Simulation summary

Formula & Symmetry & Method & Result \\
\hline
cubic SrFeO$_3$ & - & r2SCAN+U & unscreened free-carrier plasma energy ħω_p 3.44 eV; lowest plasmon frequency 4.37 eV; width Δ(ħω) of the transparency band above the plasmon 0.00 eV; solar absorptance at zero transmittance 64 %; visible light transmission (VLT) through a 10 nm film 59 %; mean imaginary part of the interband dielectric function from 800 to 2500 nm 5.4 \\
Sc$_2$ZrAuN & No. 123 & r2SCAN & unscreened free-carrier plasma energy ħω_p 2.89 eV; lowest principal unscreened plasma frequency 2.82 eV; lowest plasmon frequency 13.08 eV; solar absorptance at zero transmittance 53 %; visible light transmission (VLT) through a 10 nm film 23 %; hyperbolic window width 0.00 eV \\
Y$_2$Ni$_3$AgGe$_4$ & No. 115 & r2SCAN & unscreened free-carrier plasma energy ħω_p 4.92 eV; lowest principal unscreened plasma frequency 4.14 eV; lowest plasmon frequency 16.06 eV; plasmonic quality factor −ε$_1$/ε$_2$ at 633 nm 0.17; solar absorptance at zero transmittance 43 %; visible light transmission (VLT) through a 10 nm film 35 % \\
TiNi$_2$Zn & No. 225 & r2SCAN & unscreened free-carrier plasma energy ħω_p 4.62 eV; lowest plasmon frequency 6.41 eV; solar absorptance at zero transmittance 43 %; visible light transmission (VLT) through a 10 nm film 17 %; mean imaginary part of the interband dielectric function from 800 to 2500 nm 30 \\
Sc3Zr & P63/mmc & r2SCAN & unscreened free-carrier plasma energy ħω_p 2.82 eV; lowest principal unscreened plasma frequency 2.10 eV; lowest plasmon frequency 6.29 eV; solar absorptance at zero transmittance 43 %; visible light transmission (VLT) through a 10 nm film 21 %; hyperbolic window width 0.00 eV \\
Sr3CaMg4 & P4/mmm & r2SCAN & unscreened free-carrier plasma energy ħω_p 4.66 eV; lowest principal unscreened plasma frequency 4.56 eV; lowest plasmon frequency 9.29 eV; plasmonic quality factor −ε$_1$/ε$_2$ at 633 nm 0.41; solar absorptance at zero transmittance 33 %; visible light transmission (VLT) through a 10 nm film 38 % \\
NiGe$_4$ & No. 139 & r2SCAN & unscreened free-carrier plasma energy ħω_p 7.35 eV; lowest principal unscreened plasma frequency 6.76 eV; lowest plasmon frequency 17.34 eV; plasmonic quality factor −ε$_1$/ε$_2$ at 633 nm 0.33; solar absorptance at zero transmittance 27 %; visible light transmission (VLT) through a 10 nm film 15 % \\
Y$_4$Ni$_3$Ge$_8$ & No. 25 & r2SCAN & unscreened free-carrier plasma energy ħω_p 4.03 eV; lowest principal unscreened plasma frequency 2.16 eV; lowest plasmon frequency 16.14 eV; solar absorptance at zero transmittance 46 %; visible light transmission (VLT) through a 10 nm film 25 %; hyperbolic window width 0.00 eV \\
Mg$_2$Ag$_6$Zn$_3$ & No. 12 & r2SCAN & unscreened free-carrier plasma energy ħω_p 7.29 eV; lowest principal unscreened plasma frequency 6.71 eV; lowest plasmon frequency 8.73 eV; plasmonic quality factor −ε$_1$/ε$_2$ at 633 nm 1.1; solar absorptance at zero transmittance 20 %; visible light transmission (VLT) through a 10 nm film 28 % \\
CoIrTe6 & R-3 & r2SCAN & unscreened free-carrier plasma energy ħω_p 3.16 eV; lowest principal unscreened plasma frequency 2.86 eV; lowest plasmon frequency 18.40 eV; solar absorptance at zero transmittance 41 %; visible light transmission (VLT) through a 10 nm film 16 %; hyperbolic window width 0.00 eV \\
SrPd5Sn3 & Cmcm & r2SCAN & unscreened free-carrier plasma energy ħω_p 3.39 eV; lowest principal unscreened plasma frequency 2.99 eV; lowest plasmon frequency 11.98 eV; plasmonic quality factor −ε$_1$/ε$_2$ at 633 nm 0.49; solar absorptance at zero transmittance 37 %; visible light transmission (VLT) through a 10 nm film 33 % \\
La$_6$Ni$_4$RuAl$_3$Sn & No. 187 & r2SCAN & unscreened free-carrier plasma energy ħω_p 2.15 eV; lowest principal unscreened plasma frequency 1.69 eV; lowest plasmon frequency 12.70 eV; plasmonic quality factor −ε$_1$/ε$_2$ at 633 nm 0.06; solar absorptance at zero transmittance 43 %; visible light transmission (VLT) through a 10 nm film 24 % \\
HfTiRu & No. 38 & r2SCAN & unscreened free-carrier plasma energy ħω_p 3.70 eV; lowest principal unscreened plasma frequency 3.22 eV; lowest plasmon frequency 15.17 eV; solar absorptance at zero transmittance 42 %; visible light transmission (VLT) through a 10 nm film 17 %; hyperbolic window width 0.00 eV \\
Y2Au4Al3 & Cmce & r2SCAN & unscreened free-carrier plasma energy ħω_p 3.27 eV; lowest principal unscreened plasma frequency 2.42 eV; lowest plasmon frequency 13.21 eV; plasmonic quality factor −ε$_1$/ε$_2$ at 633 nm 0.65; solar absorptance at zero transmittance 35 %; visible light transmission (VLT) through a 10 nm film 31 % \\
Sr3Pt8In & R3m & r2SCAN & unscreened free-carrier plasma energy ħω_p 3.52 eV; lowest principal unscreened plasma frequency 3.28 eV; plasmonic quality factor −ε$_1$/ε$_2$ at 633 nm 0.10; solar absorptance at zero transmittance 42 %; visible light transmission (VLT) through a 10 nm film 23 %; hyperbolic window width 0.00 eV \\
Hg$_2$GaBr & No. 11 & r2SCAN+rVV10 & unscreened free-carrier plasma energy ħω_p 3.19 eV; lowest principal unscreened plasma frequency 1.72 eV; lowest plasmon frequency 1.10 eV; width Δ(ħω) of the transparency band above the plasmon 0.30 eV; solar absorptance at zero transmittance 56 %; visible light transmission (VLT) through a 10 nm film 20 % \\
LaPt$_2$Al$_2$ & No. 129 & r2SCAN & unscreened free-carrier plasma energy ħω_p 4.62 eV; lowest principal unscreened plasma frequency 2.77 eV; lowest plasmon frequency 13.84 eV; plasmonic quality factor −ε$_1$/ε$_2$ at 633 nm 0.62; solar absorptance at zero transmittance 37 %; visible light transmission (VLT) through a 10 nm film 37 % \\
Ti$_4$Rh$_3$Pd$_2$ & No. 12 & r2SCAN & unscreened free-carrier plasma energy ħω_p 2.69 eV; lowest principal unscreened plasma frequency 2.24 eV; lowest plasmon frequency 11.86 eV; solar absorptance at zero transmittance 42 %; visible light transmission (VLT) through a 10 nm film 18 %; hyperbolic window width 0.00 eV \\
Pd$_4$Ag$_4$Au$_5$ & No. 87 & r2SCAN & unscreened free-carrier plasma energy ħω_p 5.30 eV; lowest principal unscreened plasma frequency 5.05 eV; plasmonic quality factor −ε$_1$/ε$_2$ at 633 nm 0.63; solar absorptance at zero transmittance 31 %; visible light transmission (VLT) through a 10 nm film 30 %; hyperbolic window width 0.00 eV \\
MgRhB & P6222 & r2SCAN & unscreened free-carrier plasma energy ħω_p 2.06 eV; lowest principal unscreened plasma frequency 1.74 eV; lowest plasmon frequency 19.00 eV; solar absorptance at zero transmittance 50 %; visible light transmission (VLT) through a 10 nm film 23 %; hyperbolic window width 0.00 eV \\
Zr$_2$VPtN & No. 123 & r2SCAN & unscreened free-carrier plasma energy ħω_p 3.00 eV; lowest principal unscreened plasma frequency 1.13 eV; lowest plasmon frequency 13.11 eV; solar absorptance at zero transmittance 47 %; visible light transmission (VLT) through a 10 nm film 21 %; hyperbolic window width 0.00 eV \\
Ag$_7$Au$_4$Sb & No. 12 & r2SCAN & unscreened free-carrier plasma energy ħω_p 6.04 eV; lowest principal unscreened plasma frequency 5.66 eV; plasmonic quality factor −ε$_1$/ε$_2$ at 633 nm 1.4; solar absorptance at zero transmittance 24 %; visible light transmission (VLT) through a 10 nm film 33 %; hyperbolic window width 0.00 eV \\
Mg$_3$RuPd$_2$Ga$_3$ & No. 189 & r2SCAN & unscreened free-carrier plasma energy ħω_p 4.10 eV; lowest plasmon frequency 15.23 eV; plasmonic quality factor −ε$_1$/ε$_2$ at 633 nm 0.51; solar absorptance at zero transmittance 35 %; visible light transmission (VLT) through a 10 nm film 30 %; hyperbolic window width 0.00 eV \\
Ca$_2$NiPt$_3$Sb$_4$ & No. 115 & r2SCAN & unscreened free-carrier plasma energy ħω_p 4.06 eV; lowest principal unscreened plasma frequency 3.53 eV; lowest plasmon frequency 14.57 eV; plasmonic quality factor −ε$_1$/ε$_2$ at 633 nm 0.31; solar absorptance at zero transmittance 43 %; visible light transmission (VLT) through a 10 nm film 43 % \\